Relaxed structures from a DFT study of these cases:
- a 2-atom Ti cluster on bare rutile TiO2(110)
- a single Ti adatom on bare rutile TiO2(110)
- a 3-atom Ti cluster on bare rutile TiO2(110)
- a 4-atom Ti cluster on bare rutile TiO2(110)
- a 5-atom Ti cluster on bare rutile TiO2(110)
- a 6-atom Ti cluster on bare rutile TiO2(110)

They can include metastable forms and reference structures, such as a clean host or a free molecule. Learned potentials proposed many of the starting structures, and made any amorphous part.

A slab (H12O78Ti37, net moment 4 μB), relaxed in r2SCAN+rVV10 with the first 54 atoms held:
127
Lattice="10.9719 0 0 3.3121 10.4601 0 0 0 28.6" pbc="T T F"
H 0.693 0.504 2
H 3.074 2.247 2
H 5.455 3.991 2
H 7.836 5.734 2
H 10.216 7.477 2
H 12.597 9.221 2
H 6.2 1.511 2.433
O 2.484 1.582 2.391
O 4.865 3.325 2.391
H 8.581 3.255 2.433
H 10.962 4.998 2.433
O 7.245 5.068 2.391
H 2.371 6.741 2.433
O 9.626 6.812 2.391
H 4.751 8.485 2.433
O 12.007 8.555 2.391
H 7.132 10.228 2.433
O 3.415 10.298 2.391
O 6.676 0.872 3.001
O 9.057 2.615 3.001
O 11.438 4.358 3.001
O 2.846 6.102 3.001
O 5.227 7.845 3.001
O 7.608 9.588 3.001
Ti 0 0 4.27
Ti 5.486 0 4.27
O 9.032 0.152 4.27
O 4.321 1.591 4.27
Ti 2.381 1.743 4.27
Ti 7.867 1.743 4.27
O 11.413 1.895 4.27
O 6.701 3.335 4.27
Ti 4.761 3.487 4.27
Ti 10.247 3.487 4.27
O 2.821 3.639 4.27
O 9.082 5.078 4.27
Ti 1.656 5.23 4.27
Ti 7.142 5.23 4.27
O 5.202 5.382 4.27
O 11.463 6.822 4.27
Ti 4.037 6.973 4.27
Ti 9.523 6.973 4.27
O 7.583 7.125 4.27
O 2.871 8.565 4.27
Ti 6.417 8.717 4.27
Ti 11.903 8.717 4.27
O 9.964 8.869 4.27
O 5.252 10.308 4.27
O 6.676 0.872 5.538
O 9.057 2.615 5.538
O 11.438 4.358 5.538
O 2.846 6.102 5.538
O 5.227 7.845 5.538
O 7.608 9.588 5.538
O 2.409 1.719 6.31
O 4.798 3.467 6.312
O 7.177 5.197 6.316
O 9.558 6.94 6.316
O 11.926 8.685 6.313
O 3.342 10.436 6.31
O 8.627 0.683 7.544
Ti 1.214 0.856 7.467
Ti 3.596 2.613 7.465
O 2.447 4.192 7.544
Ti 5.984 4.337 7.484
O 4.818 5.929 7.531
Ti 8.36 6.08 7.476
O 7.193 7.666 7.509
Ti 5.243 7.804 7.508
Ti 10.736 7.822 7.483
O 9.567 9.406 7.531
Ti 7.647 9.574 7.508
Ti 13.107 9.571 7.464
Ti 6.698 0.859 7.621
O 4.741 1.007 7.573
O 11.023 2.437 7.551
O 7.126 2.751 7.602
O 9.513 4.499 7.61
Ti 2.86 6.085 7.62
O 11.9 6.248 7.603
O 3.311 7.994 7.574
O 5.681 9.733 7.6
Ti 9.085 2.588 7.666
Ti 11.46 4.333 7.665
O 10.964 0.008 8.847
O 2.388 1.763 8.847
O 4.778 3.482 8.86
O 7.144 5.249 8.872
O 9.516 6.986 8.872
O 11.916 8.709 8.861
O 5.287 7.768 9.532
O 7.673 9.514 9.532
O 6.682 0.792 9.584
O 9.098 2.526 9.563
O 11.52 4.3 9.563
O 2.931 6.079 9.585
Ti 6.29 8.902 10.525
Ti 2.413 1.794 10.633
Ti 14.238 10.454 10.633
Ti 4.802 3.463 10.654
Ti 7.18 5.082 10.659
Ti 9.663 6.898 10.658
Ti 11.927 8.681 10.654
O 9.121 5.038 10.874
O 5.237 10.341 10.892
Ti 5.618 0.034 10.97
O 9.075 0.083 11.03
O 4.302 1.55 10.972
Ti 7.95 1.716 11.035
O 11.479 1.817 11.032
O 6.727 3.3 10.987
Ti 10.288 3.444 11.002
O 2.884 3.585 11.031
Ti 1.67 5.149 11.034
O 11.498 6.796 10.984
Ti 3.976 6.865 10.97
O 2.926 8.579 10.972
O 5.292 5.336 11.054
O 9.993 8.775 11.052
O 7.746 6.914 11.422
O 6.7 0.837 12.121
O 9.091 2.595 12.112
O 11.456 4.329 12.112
O 2.881 6.078 12.121
O 5.335 7.868 12.175
O 7.564 9.5 12.175
Ti 7.006 7.924 12.789

A slab (H12O78Ti37, net moment 2 μB), relaxed in r2SCAN+rVV10 with the first 54 atoms held:
127
Lattice="10.9719 0 0 3.3121 10.4601 0 0 0 28.6" pbc="T T F"
H 0.693 0.504 2
H 3.074 2.247 2
H 5.455 3.991 2
H 7.836 5.734 2
H 10.216 7.477 2
H 12.597 9.221 2
H 6.2 1.511 2.433
O 2.484 1.582 2.391
O 4.865 3.325 2.391
H 8.581 3.255 2.433
H 10.962 4.998 2.433
O 7.245 5.068 2.391
H 2.371 6.741 2.433
O 9.626 6.812 2.391
H 4.751 8.485 2.433
O 12.007 8.555 2.391
H 7.132 10.228 2.433
O 3.415 10.298 2.391
O 6.676 0.872 3.001
O 9.057 2.615 3.001
O 11.438 4.358 3.001
O 2.846 6.102 3.001
O 5.227 7.845 3.001
O 7.608 9.588 3.001
Ti 0 0 4.27
Ti 5.486 0 4.27
O 9.032 0.152 4.27
O 4.321 1.591 4.27
Ti 2.381 1.743 4.27
Ti 7.867 1.743 4.27
O 11.413 1.895 4.27
O 6.701 3.335 4.27
Ti 4.761 3.487 4.27
Ti 10.247 3.487 4.27
O 2.821 3.639 4.27
O 9.082 5.078 4.27
Ti 1.656 5.23 4.27
Ti 7.142 5.23 4.27
O 5.202 5.382 4.27
O 11.463 6.822 4.27
Ti 4.037 6.973 4.27
Ti 9.523 6.973 4.27
O 7.583 7.125 4.27
O 2.871 8.565 4.27
Ti 6.417 8.717 4.27
Ti 11.903 8.717 4.27
O 9.964 8.869 4.27
O 5.252 10.308 4.27
O 6.676 0.872 5.538
O 9.057 2.615 5.538
O 11.438 4.358 5.538
O 2.846 6.102 5.538
O 5.227 7.845 5.538
O 7.608 9.588 5.538
O 2.406 1.718 6.307
O 4.79 3.468 6.305
O 7.171 5.211 6.294
O 9.554 6.947 6.269
O 11.947 8.695 6.269
O 3.347 10.437 6.299
O 8.642 0.696 7.521
Ti 1.206 0.804 7.458
O 11.031 2.437 7.528
Ti 3.593 2.598 7.45
Ti 6.03 4.335 7.451
Ti 8.415 6.114 7.466
O 7.203 7.677 7.548
Ti 10.75 7.825 7.521
O 9.568 9.417 7.531
Ti 13.085 9.522 7.477
Ti 6.692 0.833 7.573
O 4.746 1.028 7.57
Ti 9.123 2.578 7.573
O 7.126 2.764 7.584
O 2.431 4.168 7.55
O 9.513 4.5 7.567
O 4.816 5.92 7.553
O 11.895 6.237 7.601
O 3.304 7.986 7.596
O 5.683 9.742 7.595
Ti 11.463 4.345 7.673
Ti 2.88 6.074 7.678
Ti 5.26 7.794 7.675
Ti 7.631 9.564 7.678
O 4.766 3.483 8.844
O 7.147 5.224 8.839
O 0.012 0.019 8.86
O 2.395 1.749 8.856
O 9.519 6.958 8.858
O 11.924 8.754 8.866
O 6.703 0.78 9.514
O 9.15 2.564 9.509
O 5.293 7.796 9.546
O 11.451 4.296 9.569
O 2.879 6.04 9.555
O 7.681 9.559 9.568
Ti 2.404 1.737 10.634
Ti 7.783 1.87 10.608
Ti 4.755 3.487 10.62
Ti 7.18 5.251 10.624
Ti 3.445 10.377 10.639
Ti 9.574 6.975 10.665
Ti 11.912 8.581 10.669
O 6.685 3.362 10.937
O 2.909 8.554 10.898
O 5.282 10.306 10.937
O 4.336 1.606 10.959
O 11.463 1.8 11.028
Ti 10.33 3.517 10.998
O 2.873 3.572 10.99
O 9.062 5.045 10.969
Ti 1.724 5.209 11.031
O 5.259 5.315 10.997
O 11.486 6.782 11.018
Ti 4.07 6.938 11.007
O 7.623 7.057 11.014
Ti 6.447 8.633 11.019
Ti 8.764 10.392 11.011
O 10.034 8.841 11.078
O 9.162 0.01 11.339
O 11.48 4.317 12.108
O 2.888 6.078 12.107
O 5.242 7.831 12.098
O 7.615 9.567 12.108
O 6.684 0.879 12.21
O 9.078 2.611 12.206
Ti 8.42 1.005 12.723

A slab (H12O78Ti37, net moment 2.9 μB), relaxed in r2SCAN+rVV10 with the first 54 atoms held:
127
Lattice="10.9719 0 0 3.3121 10.4601 0 0 0 28.6" pbc="T T F"
H 0.693 0.504 2
H 3.074 2.247 2
H 5.455 3.991 2
H 7.836 5.734 2
H 10.216 7.477 2
H 12.597 9.221 2
H 6.2 1.511 2.433
O 2.484 1.582 2.391
O 4.865 3.325 2.391
H 8.581 3.255 2.433
H 10.962 4.998 2.433
O 7.245 5.068 2.391
H 2.371 6.741 2.433
O 9.626 6.812 2.391
H 4.751 8.485 2.433
O 12.007 8.555 2.391
H 7.132 10.228 2.433
O 3.415 10.298 2.391
O 6.676 0.872 3.001
O 9.057 2.615 3.001
O 11.438 4.358 3.001
O 2.846 6.102 3.001
O 5.227 7.845 3.001
O 7.608 9.588 3.001
Ti 0 0 4.27
Ti 5.486 0 4.27
O 9.032 0.152 4.27
O 4.321 1.591 4.27
Ti 2.381 1.743 4.27
Ti 7.867 1.743 4.27
O 11.413 1.895 4.27
O 6.701 3.335 4.27
Ti 4.761 3.487 4.27
Ti 10.247 3.487 4.27
O 2.821 3.639 4.27
O 9.082 5.078 4.27
Ti 1.656 5.23 4.27
Ti 7.142 5.23 4.27
O 5.202 5.382 4.27
O 11.463 6.822 4.27
Ti 4.037 6.973 4.27
Ti 9.523 6.973 4.27
O 7.583 7.125 4.27
O 2.871 8.565 4.27
Ti 6.417 8.717 4.27
Ti 11.903 8.717 4.27
O 9.964 8.869 4.27
O 5.252 10.308 4.27
O 6.676 0.872 5.538
O 9.057 2.615 5.538
O 11.438 4.358 5.538
O 2.846 6.102 5.538
O 5.227 7.845 5.538
O 7.608 9.588 5.538
O 2.409 1.721 6.302
O 4.797 3.464 6.303
O 7.18 5.2 6.308
O 9.555 6.939 6.309
O 11.928 8.687 6.304
O 3.34 10.437 6.302
O 8.63 0.68 7.547
Ti 1.212 0.86 7.466
O 11.026 2.433 7.548
Ti 3.595 2.612 7.469
O 2.449 4.188 7.548
Ti 5.984 4.34 7.477
O 4.82 5.925 7.529
Ti 8.359 6.08 7.486
O 7.195 7.664 7.511
Ti 5.242 7.808 7.521
Ti 10.734 7.823 7.477
O 9.571 9.404 7.528
Ti 7.644 9.574 7.521
Ti 13.108 9.574 7.468
Ti 6.697 0.859 7.636
O 4.738 1.011 7.567
O 7.124 2.757 7.596
O 9.512 4.502 7.607
Ti 2.86 6.086 7.636
O 11.896 6.252 7.596
O 3.308 7.999 7.567
O 5.677 9.738 7.593
Ti 9.084 2.591 7.669
Ti 11.46 4.334 7.669
O 10.962 0.007 8.836
O 2.389 1.764 8.836
O 4.782 3.482 8.85
O 7.144 5.246 8.857
O 9.519 6.985 8.858
O 11.915 8.705 8.851
O 5.287 7.774 9.523
O 7.667 9.516 9.523
O 6.68 0.797 9.573
O 9.092 2.526 9.559
O 11.523 4.304 9.559
O 2.928 6.08 9.573
Ti 6.282 8.912 10.532
Ti 2.414 1.803 10.63
Ti 14.229 10.456 10.631
Ti 4.81 3.467 10.652
Ti 7.176 5.078 10.658
Ti 9.668 6.9 10.658
Ti 11.923 8.676 10.652
O 9.124 5.035 10.863
O 5.232 10.348 10.891
Ti 5.617 0.031 10.972
O 9.071 0.087 11.035
O 4.293 1.544 10.973
Ti 7.951 1.718 11.034
O 11.477 1.82 11.024
O 6.729 3.296 11.005
Ti 10.284 3.448 11.006
O 2.882 3.589 11.032
Ti 1.667 5.149 11.033
O 11.501 6.794 11
Ti 3.979 6.865 10.973
O 2.934 8.585 10.977
O 5.292 5.35 11.054
O 9.981 8.779 11.052
O 7.754 6.906 11.431
O 6.7 0.836 12.117
O 9.094 2.595 12.113
O 11.456 4.327 12.113
O 2.881 6.078 12.117
O 5.336 7.873 12.165
O 7.561 9.501 12.165
Ti 7.011 7.92 12.78

A slab (H12O78Ti37, net moment 2.4 μB), relaxed in PBEsol with the first 54 atoms held:
127
Lattice="10.9719 0 0 3.3121 10.4601 0 0 0 28.6" pbc="T T F"
H 0.693 0.504 2
H 3.074 2.247 2
H 5.455 3.991 2
H 7.836 5.734 2
H 10.216 7.477 2
H 12.597 9.221 2
H 6.2 1.511 2.433
O 2.484 1.582 2.391
O 4.865 3.325 2.391
H 8.581 3.255 2.433
H 10.962 4.998 2.433
O 7.245 5.068 2.391
H 2.371 6.741 2.433
O 9.626 6.812 2.391
H 4.751 8.485 2.433
O 12.007 8.555 2.391
H 7.132 10.228 2.433
O 3.415 10.298 2.391
O 6.676 0.872 3.001
O 9.057 2.615 3.001
O 11.438 4.358 3.001
O 2.846 6.102 3.001
O 5.227 7.845 3.001
O 7.608 9.588 3.001
Ti 0 0 4.27
Ti 5.486 0 4.27
O 9.032 0.152 4.27
O 4.321 1.591 4.27
Ti 2.381 1.743 4.27
Ti 7.867 1.743 4.27
O 11.413 1.895 4.27
O 6.701 3.335 4.27
Ti 4.761 3.487 4.27
Ti 10.247 3.487 4.27
O 2.821 3.639 4.27
O 9.082 5.078 4.27
Ti 1.656 5.23 4.27
Ti 7.142 5.23 4.27
O 5.202 5.382 4.27
O 11.463 6.822 4.27
Ti 4.037 6.973 4.27
Ti 9.523 6.973 4.27
O 7.583 7.125 4.27
O 2.871 8.565 4.27
Ti 6.417 8.717 4.27
Ti 11.903 8.717 4.27
O 9.964 8.869 4.27
O 5.252 10.308 4.27
O 6.676 0.872 5.538
O 9.057 2.615 5.538
O 11.438 4.358 5.538
O 2.846 6.102 5.538
O 5.227 7.845 5.538
O 7.608 9.588 5.538
O 2.406 1.722 6.315
O 4.797 3.469 6.317
O 7.179 5.202 6.325
O 9.553 6.94 6.325
O 11.925 8.687 6.317
O 3.339 10.44 6.315
O 8.63 0.681 7.547
Ti 1.218 0.851 7.471
Ti 3.6 2.601 7.465
O 2.448 4.189 7.547
Ti 5.99 4.334 7.478
O 4.82 5.927 7.532
Ti 8.365 6.075 7.491
O 7.195 7.665 7.521
Ti 5.244 7.804 7.513
Ti 10.739 7.816 7.478
O 9.569 9.404 7.532
Ti 7.648 9.57 7.513
Ti 13.117 9.567 7.465
Ti 6.701 0.854 7.617
O 4.737 1.014 7.568
O 11.024 2.436 7.552
O 7.122 2.759 7.597
O 9.51 4.504 7.609
Ti 2.863 6.08 7.617
O 11.895 6.254 7.598
O 3.306 8.001 7.568
O 5.675 9.741 7.595
Ti 9.086 2.586 7.655
Ti 11.463 4.33 7.656
O 10.961 0.007 8.85
O 2.39 1.765 8.85
O 4.777 3.482 8.866
O 7.145 5.244 8.878
O 9.52 6.984 8.878
O 11.915 8.71 8.866
O 5.275 7.779 9.524
O 7.667 9.53 9.524
O 6.679 0.795 9.569
O 9.089 2.523 9.561
O 11.525 4.307 9.561
O 2.928 6.083 9.57
Ti 6.275 8.922 10.521
Ti 10.922 0 10.635
Ti 2.408 1.799 10.635
Ti 4.794 3.462 10.654
Ti 7.186 5.07 10.665
Ti 9.674 6.891 10.665
Ti 11.929 8.687 10.654
O 9.123 5.034 10.871
O 5.225 10.357 10.917
Ti 5.622 0.039 10.954
O 9.068 0.08 11.046
O 4.303 1.56 10.98
Ti 7.955 1.718 11.022
O 11.473 1.824 11.033
O 6.713 3.298 11.003
Ti 10.289 3.444 10.997
O 2.891 3.591 11.046
Ti 1.667 5.146 11.022
O 5.295 5.334 11.049
O 11.506 6.807 11.001
Ti 3.971 6.864 10.955
O 2.917 8.581 10.98
O 9.993 8.774 11.049
O 7.772 6.879 11.468
O 6.702 0.839 12.106
O 9.088 2.598 12.106
O 11.455 4.332 12.106
O 2.881 6.075 12.107
O 5.333 7.865 12.158
O 7.568 9.502 12.159
Ti 7.002 7.93 12.754

A slab (H12O78Ti37, net moment 2.5 μB), relaxed in rev-vdW-DF2 with the first 54 atoms held:
127
Lattice="10.9719 0 0 3.3121 10.4601 0 0 0 28.6" pbc="T T F"
H 0.693 0.504 2
H 3.074 2.247 2
H 5.455 3.991 2
H 7.836 5.734 2
H 10.216 7.477 2
H 12.597 9.221 2
H 6.2 1.511 2.433
O 2.484 1.582 2.391
O 4.865 3.325 2.391
H 8.581 3.255 2.433
H 10.962 4.998 2.433
O 7.245 5.068 2.391
H 2.371 6.741 2.433
O 9.626 6.812 2.391
H 4.751 8.485 2.433
O 12.007 8.555 2.391
H 7.132 10.228 2.433
O 3.415 10.298 2.391
O 6.676 0.872 3.001
O 9.057 2.615 3.001
O 11.438 4.358 3.001
O 2.846 6.102 3.001
O 5.227 7.845 3.001
O 7.608 9.588 3.001
Ti 0 0 4.27
Ti 5.486 0 4.27
O 9.032 0.152 4.27
O 4.321 1.591 4.27
Ti 2.381 1.743 4.27
Ti 7.867 1.743 4.27
O 11.413 1.895 4.27
O 6.701 3.335 4.27
Ti 4.761 3.487 4.27
Ti 10.247 3.487 4.27
O 2.821 3.639 4.27
O 9.082 5.078 4.27
Ti 1.656 5.23 4.27
Ti 7.142 5.23 4.27
O 5.202 5.382 4.27
O 11.463 6.822 4.27
Ti 4.037 6.973 4.27
Ti 9.523 6.973 4.27
O 7.583 7.125 4.27
O 2.871 8.565 4.27
Ti 6.417 8.717 4.27
Ti 11.903 8.717 4.27
O 9.964 8.869 4.27
O 5.252 10.308 4.27
O 6.676 0.872 5.538
O 9.057 2.615 5.538
O 11.438 4.358 5.538
O 2.846 6.102 5.538
O 5.227 7.845 5.538
O 7.608 9.588 5.538
O 2.408 1.718 6.325
O 4.799 3.463 6.327
O 7.181 5.196 6.333
O 9.558 6.937 6.333
O 11.93 8.684 6.327
O 3.342 10.437 6.325
Ti 1.208 0.865 7.493
Ti 3.589 2.613 7.487
Ti 5.98 4.346 7.498
O 4.822 5.921 7.547
Ti 8.355 6.088 7.507
O 7.198 7.661 7.531
Ti 5.238 7.813 7.528
Ti 10.732 7.828 7.498
O 9.574 9.401 7.548
Ti 7.641 9.577 7.528
Ti 13.108 9.581 7.487
O 8.633 0.679 7.567
O 4.738 1.012 7.598
O 11.026 2.433 7.572
O 7.124 2.757 7.629
O 2.449 4.185 7.567
O 9.511 4.502 7.639
O 11.896 6.251 7.629
O 3.308 7.998 7.598
O 5.678 9.737 7.62
Ti 6.696 0.859 7.656
Ti 9.08 2.594 7.696
Ti 11.458 4.337 7.696
Ti 2.86 6.087 7.656
O 10.963 0.006 8.883
O 2.389 1.763 8.883
O 4.776 3.482 8.9
O 7.144 5.249 8.907
O 9.516 6.986 8.907
O 11.915 8.711 8.9
O 6.686 0.787 9.614
O 9.098 2.521 9.608
O 11.525 4.298 9.608
O 2.934 6.074 9.615
O 5.289 7.758 9.562
O 7.682 9.509 9.562
Ti 6.303 8.883 10.569
Ti 2.414 1.782 10.679
Ti 4.796 3.456 10.696
Ti 7.184 5.079 10.702
Ti 9.666 6.896 10.702
Ti 11.934 8.683 10.696
Ti 14.248 10.449 10.679
O 9.121 5.037 10.931
O 5.243 10.332 10.941
Ti 5.625 0.03 11.016
O 4.309 1.548 11.024
O 6.721 3.294 11.037
O 11.506 6.798 11.036
Ti 3.977 6.858 11.016
O 2.926 8.57 11.024
O 9.076 0.077 11.099
Ti 7.959 1.712 11.085
O 11.48 1.815 11.095
Ti 10.292 3.438 11.064
O 2.891 3.582 11.099
Ti 1.67 5.141 11.085
O 5.294 5.33 11.108
O 9.996 8.773 11.108
O 7.743 6.918 11.476
O 6.704 0.839 12.178
O 9.089 2.597 12.182
O 11.456 4.33 12.182
O 2.88 6.073 12.178
O 5.327 7.861 12.242
O 7.573 9.506 12.242
Ti 7.003 7.929 12.84

A slab (H12O78Ti38, net moment 6 μB), relaxed in r2SCAN+rVV10 with the first 54 atoms held:
128
Lattice="10.9719 0 0 3.3121 10.4601 0 0 0 28.6" pbc="T T F"
H 0.693 0.504 2
H 3.074 2.247 2
H 5.455 3.991 2
H 7.836 5.734 2
H 10.216 7.477 2
H 12.597 9.221 2
H 6.2 1.511 2.433
O 2.484 1.582 2.391
O 4.865 3.325 2.391
H 8.581 3.255 2.433
H 10.962 4.998 2.433
O 7.245 5.068 2.391
H 2.371 6.741 2.433
O 9.626 6.812 2.391
H 4.751 8.485 2.433
O 12.007 8.555 2.391
H 7.132 10.228 2.433
O 3.415 10.298 2.391
O 6.676 0.872 3.001
O 9.057 2.615 3.001
O 11.438 4.358 3.001
O 2.846 6.102 3.001
O 5.227 7.845 3.001
O 7.608 9.588 3.001
Ti 0 0 4.27
Ti 5.486 0 4.27
O 9.032 0.152 4.27
O 4.321 1.591 4.27
Ti 2.381 1.743 4.27
Ti 7.867 1.743 4.27
O 11.413 1.895 4.27
O 6.701 3.335 4.27
Ti 4.761 3.487 4.27
Ti 10.247 3.487 4.27
O 2.821 3.639 4.27
O 9.082 5.078 4.27
Ti 1.656 5.23 4.27
Ti 7.142 5.23 4.27
O 5.202 5.382 4.27
O 11.463 6.822 4.27
Ti 4.037 6.973 4.27
Ti 9.523 6.973 4.27
O 7.583 7.125 4.27
O 2.871 8.565 4.27
Ti 6.417 8.717 4.27
Ti 11.903 8.717 4.27
O 9.964 8.869 4.27
O 5.252 10.308 4.27
O 6.676 0.872 5.538
O 9.057 2.615 5.538
O 11.438 4.358 5.538
O 2.846 6.102 5.538
O 5.227 7.845 5.538
O 7.608 9.588 5.538
O 2.392 1.726 6.302
O 4.783 3.477 6.308
O 7.156 5.214 6.31
O 9.552 6.968 6.304
O 11.934 8.713 6.303
O 3.323 10.442 6.303
Ti 8.367 6.11 7.434
Ti 1.16 0.829 7.477
Ti 6.679 0.847 7.531
Ti 3.565 2.582 7.455
Ti 9.08 2.619 7.529
O 2.417 4.185 7.534
Ti 5.96 4.335 7.484
Ti 2.848 6.072 7.532
O 7.194 7.682 7.54
Ti 5.253 7.836 7.529
Ti 10.786 7.875 7.496
O 8.624 0.723 7.574
O 4.737 1.014 7.55
O 11.011 2.457 7.564
O 7.123 2.769 7.566
O 9.515 4.515 7.552
O 4.809 5.93 7.552
O 11.893 6.239 7.576
O 3.312 7.979 7.587
O 9.557 9.429 7.566
Ti 13.108 9.571 7.596
O 5.685 9.731 7.577
Ti 11.45 4.349 7.698
Ti 7.617 9.58 7.696
O 0.032 0.008 8.824
O 2.421 1.757 8.846
O 11.904 8.702 8.828
O 4.77 3.476 8.851
O 7.164 5.23 8.857
O 9.514 6.953 8.854
O 6.597 0.879 9.53
O 9.076 2.701 9.528
O 2.857 5.988 9.531
O 5.341 7.801 9.529
O 11.457 4.344 9.622
O 7.625 9.578 9.622
Ti 7.801 1.839 10.547
Ti 4.131 6.853 10.548
Ti 2.468 1.785 10.646
Ti 7.163 5.224 10.642
Ti 9.511 6.943 10.635
Ti 0.101 0.051 10.725
O 9.039 0.181 10.725
Ti 4.737 3.447 10.657
O 2.924 8.532 10.723
Ti 11.878 8.675 10.777
O 11.491 1.902 10.968
O 6.714 3.357 10.996
Ti 10.294 3.469 11.05
O 9.046 5.062 11.036
O 5.249 5.358 11.004
O 11.397 6.795 10.959
O 7.58 7.066 11.041
Ti 6.437 8.736 11.05
O 9.941 8.783 10.966
O 5.304 10.35 10.961
Ti 8.787 10.411 11.049
O 4.382 1.6 11.094
O 2.87 3.664 11.1
Ti 12.6 5.204 11.05
O 6.925 0.701 12.135
O 9.141 2.342 12.134
O 2.779 6.362 12.135
O 5.014 7.979 12.134
O 11.431 4.356 12.159
O 7.624 9.556 12.159
Ti 8.74 0.542 12.617
Ti 3.177 8.14 12.617

A slab (H12O78Ti38, net moment 6 μB), relaxed in r2SCAN+rVV10 with the first 54 atoms held:
128
Lattice="10.9719 0 0 3.3121 10.4601 0 0 0 28.6" pbc="T T F"
H 0.693 0.504 2
H 3.074 2.247 2
H 5.455 3.991 2
H 7.836 5.734 2
H 10.216 7.477 2
H 12.597 9.221 2
H 6.2 1.511 2.433
O 2.484 1.582 2.391
O 4.865 3.325 2.391
H 8.581 3.255 2.433
H 10.962 4.998 2.433
O 7.245 5.068 2.391
H 2.371 6.741 2.433
O 9.626 6.812 2.391
H 4.751 8.485 2.433
O 12.007 8.555 2.391
H 7.132 10.228 2.433
O 3.415 10.298 2.391
O 6.676 0.872 3.001
O 9.057 2.615 3.001
O 11.438 4.358 3.001
O 2.846 6.102 3.001
O 5.227 7.845 3.001
O 7.608 9.588 3.001
Ti 0 0 4.27
Ti 5.486 0 4.27
O 9.032 0.152 4.27
O 4.321 1.591 4.27
Ti 2.381 1.743 4.27
Ti 7.867 1.743 4.27
O 11.413 1.895 4.27
O 6.701 3.335 4.27
Ti 4.761 3.487 4.27
Ti 10.247 3.487 4.27
O 2.821 3.639 4.27
O 9.082 5.078 4.27
Ti 1.656 5.23 4.27
Ti 7.142 5.23 4.27
O 5.202 5.382 4.27
O 11.463 6.822 4.27
Ti 4.037 6.973 4.27
Ti 9.523 6.973 4.27
O 7.583 7.125 4.27
O 2.871 8.565 4.27
Ti 6.417 8.717 4.27
Ti 11.903 8.717 4.27
O 9.964 8.869 4.27
O 5.252 10.308 4.27
O 6.676 0.872 5.538
O 9.057 2.615 5.538
O 11.438 4.358 5.538
O 2.846 6.102 5.538
O 5.227 7.845 5.538
O 7.608 9.588 5.538
O 2.405 1.735 6.314
O 4.777 3.473 6.311
O 7.171 5.226 6.303
O 9.554 6.97 6.306
O 11.911 8.697 6.305
O 3.321 10.44 6.306
Ti 1.192 0.838 7.436
Ti 6.695 0.867 7.53
O 11.009 2.44 7.541
Ti 3.599 2.61 7.493
Ti 11.441 4.322 7.53
Ti 5.994 4.363 7.453
O 4.812 5.941 7.539
Ti 2.883 6.096 7.531
Ti 8.395 6.125 7.474
Ti 13.045 9.543 7.481
Ti 7.62 9.559 7.531
O 8.63 0.714 7.567
O 4.745 1.026 7.565
O 7.135 2.773 7.55
O 2.429 4.187 7.551
O 9.516 4.499 7.579
O 11.901 6.233 7.59
O 7.18 7.688 7.565
Ti 10.743 7.81 7.615
O 3.304 7.986 7.582
O 9.552 9.441 7.576
O 5.666 9.733 7.553
Ti 9.066 2.606 7.708
Ti 5.233 7.842 7.708
O 7.13 5.208 8.847
O 9.519 6.955 8.83
O 11.932 8.721 8.833
O 0.038 0.014 8.856
O 2.394 1.736 8.861
O 4.78 3.484 8.855
O 6.701 0.96 9.531
O 11.456 4.245 9.529
O 2.963 6.062 9.531
O 7.532 9.603 9.528
O 9.073 2.604 9.619
O 5.247 7.831 9.618
Ti 0.045 0.011 10.635
Ti 5.425 0.099 10.551
Ti 2.39 1.73 10.649
Ti 1.754 5.111 10.551
Ti 7.091 5.171 10.645
Ti 4.818 3.507 10.663
O 11.496 6.772 10.721
Ti 9.465 6.909 10.745
O 9.949 8.885 10.724
Ti 11.966 8.739 10.766
O 9.129 0.156 10.961
O 4.308 1.595 11.004
O 11.483 1.889 11.043
O 2.843 3.596 11.01
O 9.038 5.048 10.964
O 7.564 7.062 10.97
O 2.928 8.626 10.955
Ti 6.431 8.67 11.048
O 5.29 10.347 11.037
Ti 7.919 1.74 11.055
O 6.685 3.29 11.093
Ti 10.228 3.484 11.051
O 5.177 5.351 11.099
Ti 4.072 6.995 11.058
O 6.773 0.593 12.135
O 11.384 4.608 12.135
O 2.631 6.252 12.136
O 7.85 9.434 12.135
O 9.091 2.596 12.159
O 5.241 7.856 12.159
Ti 11.775 6.404 12.622
Ti 9.68 9.265 12.621
